At the DFT-r2SCAN level, tetragonal Pd5MgTe (P4/mmm) shows a bulk modulus K of 135 GPa.
At the DFT-r2SCAN level, a (311)-oriented surface of spinel Co2MgO4 (spin-restricted) shows a specific surface energy of 2.19 J/m².